Calculated properties

| Formula | Symmetry | Case | Theory | Result |
|---|---|---|---|---|
| Sc3O4F | Cmc21, no. 36 | - | DFT (r2SCAN) | magnetization M 0.0 Bohr magnetons per atom |
| Ca2TiO4 | I4/mmm, no. 139 | (110) surface plane | r2SCAN+rVV10 | surface energy σ 1.1 J m⁻² |